monoclinic Se1 Te1 Zr1 (C2/m)
functional: optB88-vdW
average DOS within approximately ±0.2 eV of the Fermi level: 0.144 states/eV per atom

tetragonal Nb1 Ni1 (P4/nmm)
functional: r²SCAN+rVV10
average DOS within approximately ±0.2 eV of the Fermi level: 0.673 states/eV per atom
average band velocity magnitude at EF: 3.704 10⁵ m/s

orthorhombic As3 S1 Sc4 (Cmmm)
functional: AM05+SOC
average DOS within approximately ±0.2 eV of the Fermi level: 0.245 states/eV per atom

CaCuRuGe2 (I-4m2)
functional: DFT-LDA
average DOS within approximately ±0.2 eV of the Fermi level: 0.571 states/eV per atom

hexagonal Ag1 Y1 Zn4 (P6/mmm)
functional: DFT (PBEsol)
average DOS within approximately ±0.2 eV of the Fermi level: 0.440 states/eV per atom
shear modulus (VRH average): 38.83 GPa
isotropic Young's modulus in the Voigt–Reuss–Hill (VRH) scheme: 101.7 GPa
C11: 164.4 GPa
C12: 62.54 GPa
C13: 60.59 GPa

CsCl-type ruthenium aluminide
functional: r²SCAN+SOC
average DOS within approximately ±0.2 eV of the Fermi level: 0.749 states/eV per atom
average band velocity magnitude at EF: 5.748 10⁵ m/s

CoB (P-6m2)
functional: HSE06 hybrid DFT
average DOS within approximately ±0.2 eV of the Fermi level: 0.170 states/eV per atom
average band velocity magnitude at EF: 3.373 10⁵ m/s

tetragonal Mg3 Pd2 Pt1 (P4/mmm)
functional: HISS
remark: doubtful
average DOS within approximately ±0.2 eV of the Fermi level: 0.176 states/eV per atom